Calculated properties

α-cristobalite SiO2(101) with 4.9 Si-H per nm², one impact of a neutral 25 eV Ar atom, incident along the normal, aimed at a point 0.1 Å from the highest Si atom, on a line that passes 0.68 Å from H 1.3 Å above the top and 0.10 Å from Si at the top, slab at 0 K, depths below the host's highest atom, negative above it by r2SCAN molecular dynamics (remark: the total energy wasn't well conserved; one trajectory, not a mean) -> kinetic energy of the projectile (at 51.2 fs) 0.51 eV, kinetic energy of the projectile (at 78.4 fs) 1.23 eV, kinetic energy of the projectile (at 103.8 fs) 1.25 eV
β-Si<sub>3</sub>N<sub>4</sub>(0001), bare and reconstructed, one impact of a neutral 5 eV H atom, incident along the normal, on a line that passes 1.78 Å from N 0.8 Å below the top and 0.46 Å from Si 1.9 Å below the top, slab at 0 K, depths below the host's highest atom, negative above it by r2SCAN molecular dynamics (remark: one trajectory, not a mean) -> kinetic energy of the projectile (at 0.3 fs) 5.06 eV, kinetic energy of the projectile (at 2.3 fs) 5.09 eV, kinetic energy of the projectile (at 4.3 fs) 4.98 eV, kinetic energy of the projectile (at 6.4 fs) 4.23 eV, kinetic energy of the projectile (at 8.7 fs) 0.78 eV, kinetic energy of the projectile (at 10 fs) 2.10 eV
Si(100)-2×1 fully covered by Br-Si-Si-Br dimers, one impact of a neutral 5 eV F atom, incident along the normal, on a line that passes 0.93 Å from Br 2.1 Å above the top and 0.70 Å from Si at the top, slab at 0 K, depths below the host's highest atom, negative above it by r2SCAN molecular dynamics (remark: one trajectory, not a mean) -> kinetic energy of the projectile (at 48.7 fs) 3.81 eV, kinetic energy of the projectile (at 58.9 fs) 3.79 eV, kinetic energy of the projectile (at 79.7 fs) 3.20 eV, kinetic energy of the projectile (at 96.3 fs) 1.48 eV, kinetic energy of the projectile (at 110.6 fs) 2.04 eV, kinetic energy of the projectile (at 138.8 fs) 1.94 eV
single layer of MoS<sub>2</sub>, one impact of a neutral 25 eV Cl atom, incident along the normal, on a line that passes 1.44 Å from S at the top and 1.89 Å from S at the top, slab at 0 K, depths below the host's highest atom, negative above it by r2SCAN molecular dynamics (remark: the total energy wasn't well conserved; one trajectory, not a mean) -> kinetic energy of the projectile (at 0.8 fs) 25.28 eV, kinetic energy of the projectile (at 6.1 fs) 25.43 eV, kinetic energy of the projectile (at 11.5 fs) 25.39 eV, kinetic energy of the projectile (at 16.9 fs) 24.01 eV, kinetic energy of the projectile (at 22.6 fs) 18.35 eV, kinetic energy of the projectile (at 25.5 fs) 14.11 eV
(2×1)-reconstructed Si<sub>0.5</sub>Ge<sub>0.5</sub>(100) surface with every dimer atom capped by a single Cl, one impact of a neutral 15 eV Ar atom, incident along the normal, aimed at a point 0.1 Å from the middle of the widest gap between the top atoms, on a line that passes 1.85 Å from Ge 1.2 Å below the top and 0.23 Å from Ge 2.5 Å below the top, slab at 0 K, depths below the host's highest atom, negative above it by r2SCAN molecular dynamics (remark: one trajectory, not a mean) -> kinetic energy of the projectile (at 245.1 fs) 3.24 eV
hydroxylated monoclinic HfO2(001), with 7.6 bridging OH per nm², after adding 7.6 HF per nm², one impact of a neutral 25 eV Ar atom, incident along the normal, on a line that passes 1.80 Å from H 0.1 Å above the top and 0.96 Å from F 0.9 Å below the top, slab at 0 K, depths below the host's highest atom, negative above it by r2SCAN molecular dynamics (remark: the total energy wasn't well conserved; one trajectory, not a mean) -> kinetic energy of the projectile (at 1.2 fs) 25.05 eV, kinetic energy of the projectile (at 7.1 fs) 24.94 eV, kinetic energy of the projectile (at 13 fs) 23.98 eV, kinetic energy of the projectile (at 19 fs) 19.26 eV, kinetic energy of the projectile (at 22.8 fs) 13.45 eV, kinetic energy of the projectile (at 27.1 fs) 8.21 eV
GaN(0001), with three Cl for every four top Ga atoms, one impact of a neutral 25 eV Ar atom, incident along the normal, aimed at a point 0.1 Å from the middle of the widest gap between the top atoms, on a line that passes 0.89 Å from Ga 0.1 Å below the top and 0.96 Å from N 0.7 Å below the top, slab at 0 K, depths below the host's highest atom, negative above it by r2SCAN molecular dynamics (remark: one trajectory, not a mean) -> kinetic energy of the projectile (at 40.8 fs) 7.02 eV, kinetic energy of the projectile (at 42.7 fs) 5.57 eV, kinetic energy of the projectile (at 77.6 fs) 2.87 eV, kinetic energy of the projectile (at 116.9 fs) 2.34 eV, kinetic energy of the projectile (at 155.8 fs) 2.51 eV, kinetic energy of the projectile (at 195.1 fs) 2.56 eV
bare Mo(110), one impact of a neutral 75 eV Ar atom, incident along the normal, on a line that passes 0.87 Å from Mo at the top and 0.84 Å from Mo 2.1 Å below the top, slab at 0 K, depths below the host's highest atom, negative above it by r2SCAN molecular dynamics (remark: one trajectory, not a mean) -> kinetic energy of the projectile (at 23.5 fs) 35.45 eV, kinetic energy of the projectile (at 41 fs) 3.80 eV, kinetic energy of the projectile (at 99.6 fs) 1.82 eV, kinetic energy of the projectile (at 159.3 fs) 2.41 eV, kinetic energy of the projectile (at 197.3 fs) 2.42 eV
bare W(100), one impact of a neutral 25 eV He atom, incident along the normal, on a line that passes 1.16 Å from W at the top and 1.63 Å from W at the top, slab at 0 K, depths below the host's highest atom, negative above it by r2SCAN molecular dynamics (remark: one trajectory, not a mean) -> kinetic energy of the projectile (at 12.8 fs) 14.19 eV, kinetic energy of the projectile (at 15.3 fs) 13.30 eV, kinetic energy of the projectile (at 36 fs) 0.74 eV, kinetic energy of the projectile (at 60.4 fs) 9.79 eV, kinetic energy of the projectile (at 124.9 fs) 4.28 eV, kinetic energy of the projectile (at 247.8 fs) 1.95 eV
monolayer graphene in vacuum, one impact of a neutral 25 eV F atom, incident along the normal, on a line that passes 1.10 Å from C at the top and 1.11 Å from C at the top, slab at 0 K, depths below the host's highest atom, negative above it by r2SCAN molecular dynamics (remark: one trajectory, not a mean) -> kinetic energy of the projectile (at 0.6 fs) 26.36 eV, kinetic energy of the projectile (at 4.4 fs) 26.47 eV, kinetic energy of the projectile (at 8.2 fs) 24.78 eV, kinetic energy of the projectile (at 12.9 fs) 15.30 eV, kinetic energy of the projectile (at 14.8 fs) 9.91 eV, kinetic energy of the projectile (at 21.4 fs) 1.58 eV
bare TiN(100), one impact of a neutral 25 eV Ar atom, incident along the normal, aimed at a point 0.1 Å from the middle of the widest gap between the top atoms, on a line that passes 1.40 Å from N at the top and 1.58 Å from N at the top, slab at 0 K, depths below the host's highest atom, negative above it by r2SCAN molecular dynamics (remark: one trajectory, not a mean) -> kinetic energy of the projectile (at 37.1 fs) 1.68 eV, kinetic energy of the projectile (at 78.8 fs) 1.18 eV, kinetic energy of the projectile (at 101.3 fs) 2.37 eV, kinetic energy of the projectile (at 118.1 fs) 3.13 eV, kinetic energy of the projectile (at 149.3 fs) 4.00 eV, kinetic energy of the projectile (at 163.5 fs) 4.00 eV
bare (111) face of Cu, one impact of a neutral 50 eV Ar atom, incident at 75° from the normal, on a line that passes 1.68 Å from Cu at the top and 0.98 Å from Cu at the top, slab at 0 K, depths below the host's highest atom, negative above it by r2SCAN molecular dynamics (remark: one trajectory, not a mean) -> kinetic energy of the projectile (at 145.8 fs) 47.75 eV